Formula  Space group  Functional  Calculated band gap on the k-point mesh, which may exceed the true gap (0 if below 0.1 eV) [eV]
GdPd4B4  P42/nmc  PBE+U  0.00
Ag3CoO3  P4_2/mnm  PBE+U  0.00